[DFT-r2SCAN] Ta₂MoPd (P4/mmm, no. 123), vanadium incorporated on the molybdenum sublattice, 1 out of 8: DOS within ~0.4 eV of EF = 0.792 states/eV per atom